the reaction 5 TaF5(g) + 37/4 SiCl4(g) + 37/2 H2(g) → Ta5Si3(s) + 25/4 SiF4(g) + 37 HCl(g); r2SCAN+rVV10//rev-vdW-DF2 (remark: this method missed its lab check, putting depositions too far uphill); electronic contribution to the reaction energy 18.27 eV; Gibbs free energy of reaction at 200 °C and 1 bar partial pressure of each gas 11.05 eV; Gibbs free energy of reaction at 300 °C and 1 bar partial pressure of each gas 9.50 eV; Gibbs free energy of reaction at 400 °C and 1 bar partial pressure of each gas 7.98 eV
the reaction Ir(acac)(CO)2(g) → Ir(s) + 3/2 C2H2(g) + 4 CO(g) + 2 H2(g), acac: acetylacetonate; r2SCAN+rVV10//rev-vdW-DF2 (remark: this method missed its lab check, putting depositions too far uphill); electronic contribution to the reaction energy 8.64 eV; Gibbs free energy of reaction at 200 °C and 1 bar partial pressure of each gas 3.30 eV; Gibbs free energy of reaction at 300 °C and 1 bar partial pressure of each gas 2.36 eV; Gibbs free energy of reaction at 400 °C and 1 bar partial pressure of each gas 1.42 eV
reaction RuOF4(g) + 2 HCHO(g) → Ru(s) + CO2(g) + CO(g) + 4 HF(g); optB88-vdW//rev-vdW-DF2 (remark: this method missed its lab check, putting depositions too far uphill); electronic contribution to the reaction energy -4.39 eV; Gibbs free energy of reaction at 200 °C and 1 bar partial pressure of each gas -6.26 eV; Gibbs free energy of reaction at 300 °C and 1 bar partial pressure of each gas -6.64 eV; Gibbs free energy of reaction at 400 °C and 1 bar partial pressure of each gas -7.03 eV
the reaction MoO2I2(g) + 3 BH3(g) → Mo(s) + BHI2(g) + 2 BH2OH(g) + H2(g); r2SCAN+rVV10//rev-vdW-DF2 (remark: this method missed its lab check, putting depositions too far uphill); electronic contribution to the reaction energy -3.68 eV; Gibbs free energy of reaction at 200 °C and 1 bar partial pressure of each gas -3.40 eV; Gibbs free energy of reaction at 300 °C and 1 bar partial pressure of each gas -3.39 eV; Gibbs free energy of reaction at 400 °C and 1 bar partial pressure of each gas -3.37 eV